r2SCAN meta-GGA gives SrCeF6 (Fm-3m) a mean Sr Bader volume of 17.9 Å³, a mean Ce Bader volume of 15.9 Å³ and a mean F Bader volume of 18.7 Å³.